First-principles data

Formula  Symmetry  Functional  E_mix (ref. InAs and InN, both F-43m) [meV atom⁻¹]
tetragonal In2AsN  P-4m2, No. 115  PBE  201.2